First-principles data

As-for-Si substitution in layer 1 of a-Co0.50Si0.50/Si interface sample 2 (site 1, NN: 1 Co + 3 Si) / a tunnelling model on HSE06+SOC / log10 of the contact resistivity in Ω cm² -8.87